In experiments on O6Sb2Zn (P42/mnm), a = 4.66, c = 9.24 Å (tetragonal). trirutile O₆Sb₂Zn was studied in PBE, where its lattice constant a equals 4.757 Å and its lattice constant c equals 9.424 Å.